First-principles data

TiSi2O6 in non-crystalline form, one NH3 molecule; transition-state theory on r²SCAN on r²SCAN+rVV10 geometries (remark: not checked against measurements; a learned potential made the glass; uncertain by an order of magnitude or more; a real film may be far more permeable; in some cells one of the path's saddles is unconfirmed, so the barrier may be too low, or a lower path may be missing, or counted from a lower form of the glass); log10 of the permeability in mol/(m s Pa) (dilute gas, 200 °C, median over 5 cells) -23.1; log10 of the permeability in mol/(m s Pa) (dilute gas, 400 °C, median over 5 cells) -20.9; log10 of the permeability in mol/(m s Pa) (dilute gas, 900 °C, median over 5 cells) -18.6
monoclinic (P21/c) ZrO2 with Nd on 6.25% of the cation sites and compensating vacancies on 1.56% of the O sites, clamped to the polar phase's (001) plane at -2% biaxial strain, in its own lowest orientation, one quasi-random Zr30Nd2O63 cell; HSE06 on r²SCAN+rVV10 geometries (remark: not checked against measurements); energy relative to the polar Pca21 film -24.8 meV per formula unit
amorphous indium-gallium oxide (1:5 In:Ga), Ga atom (bonded to 4 O at 1.83 to 1.88 Å) (the lower in coupling of 2 such), defect-free quenched configuration #6; r²SCAN with semicore states (remark: such values missed their lab check; a learned potential made the glass); quadrupole coupling C_Q of ⁷¹Ga 14.1 MHz
α-cristobalite SiO2(101) with 4.9 single silanols per nm², band of the Si-O stretch of OH bonded to Si (mixed with the motion of the slab's own bonds; 3 modes per cell) at the reacting site after the step O-HfCl3* + HCOOH → O-HfCl2(O2CH)* + HCl (earlier: HfCl4 binds at O-H and loses Cl as HCl), 1.6 nm² cell; DFT-PBEsol (remark: another conformer than in r2SCAN+rVV10; the product may have lower forms); mean length of the stretching bonds 1.628 Å
amorphous Ga-Zn oxide (Ga:Zn = 1:1), O atom (bonded to 3 Ga; 2.76 Å from the defect) at interstitial H (charge +1; as a hydroxyl; nearest metals Zn at 2.4 Å, Ga at 2.4 Å, Zn at 2.4 Å, Ga at 2.6 Å and Zn at 3.0 Å); HSE06 on r²SCAN geometries (remark: such values missed their lab check; a learned potential made the glass); quadrupole coupling C_Q of ¹⁷O 6.25 MHz
bare, unpassivated (10-10) AlN, N atom (in C10H24N3W; bonded to C and W) of reacted W(NtBu)2(NMe2)2 (split into C10H24N3W (on Al and N) and C2H6N (on Al)), surface coverage 0.59 nm⁻²; r²SCAN ΔSCF on r²SCAN+rVV10 geometries (remark: not checked against measurements; other products may be lower); core-level N 1s binding-energy shift (relative to N bonded to C and W in gaseous W(NtBu)2(NMe2)2) 0.95 eV; initial-state part of the N 1s shift (relative to N bonded to C and W in gaseous W(NtBu)2(NMe2)2) 2.04 eV; final-state (screening) part of the N 1s shift (relative to N bonded to C and W in gaseous W(NtBu)2(NMe2)2) -1.09 eV
a shorted capacitor of wurtzite Al0.86B0.14N (0001) between Ta(111) electrodes, 8 cation planes thick, ordered alloy with zigzag chains of the rarer cation, bcc Ta strained to fit the film, single domain, planes counted from the interface that the polarization points away from; r²SCAN+rVV10 (remark: not checked against measurements; an electrode reconstructed; an interface reacted); out-of-plane polar cation-anion offset in cation plane 1 0.59 Å; out-of-plane polar cation-anion offset in cation plane 2 0.55 Å; out-of-plane polar cation-anion offset in cation plane 3 0.55 Å; out-of-plane polar cation-anion offset in cation plane 4 0.55 Å; out-of-plane polar cation-anion offset in cation plane 5 0.55 Å; out-of-plane polar cation-anion offset in cation plane 6 0.56 Å
near-interfacial oxygen vacancy in the Al2O3/Ge(001) system, lower Ge(001) face, interface 2 with a-Al2O3, site 6.0 Å into the Al2O3, bonded to 3 Al; DFT-HSE06 (remark: one site in one model; one charge is only metastable; not converged with the cell's size; this method missed its lab check; includes rebonding); mass-weighted displacement ΔQ between the charge states (+1/0) 14.5 amu^½ Å